Calculations on monoclinic Zn2CdMgTe4 in Cm, No. 8 with DFT (PBEsol) yield a directional harmonic mean hole mass ⟨1/mh*⟩⁻¹ of 0.229 mₑ, a VRH shear modulus G of 17.19 GPa, a Young's modulus (Voigt–Reuss–Hill average) of 45.63 GPa, a Poisson's ratio (Hill) of 0.328 and a longitudinal wave velocity of the polycrystalline aggregate of 3.572 km s⁻¹.
With DFT (PBEsol), we obtain for the (11-20) facet of trigonal GaIn2AsSb2 in P3m1, No. 156 (6.6 Å film) an E_surf of 0.50 J m-2.
Calculations on Hf incorporated on the Mg sublattice in cubic Laves phase Zn2Mg (1 in 8) with revPBE yield a substitutional energy of -0.17 eV.
With optB88-vdW, we obtain for As incorporated on the Ge sublattice (next to 1 Co, 6 Ge and 3 Ru) in trigonal NiCoRuGe6 in P3m1, No. 156 (1 in 24) (remark: doubtful: it includes the strain energy of another functional's geometry) a substitutional energy of -0.01 eV.